First-principles data

Formula, System, Functional, Remark, Ground-state q_Bader(Hf) [e], "Bader charge on core-ionised Hf, counting the hole's positive charge [e]"
amorphous HfO2 with 6.7 OH groups/nm², "surface Hf atom (bonded to 6 O, and to F of the adsorbate; 3.1 Å below the adsorbate-free surface's top heavy atom) beside reacted CF2 (turned into CHF2 (with H from the slab, on Hf and O)), adsorbed at an areal density of 0.84/nm²", r²SCAN on r²SCAN+rVV10 geometries, "one small patch, and a learned potential made the glass; other products may be lower", 2.67, 2.81